{"formula": "Mg1 Se2 Zn1", "sg": "P-4m2", "case": "Mg-site Pb, ordered alloy", "xc": "DD-RSH-CAM", "remark": "a further charge may be stable", "most positive thermodynamically stable charge state [e]": 2, "lowest charge state that is stable [e]": 0.00}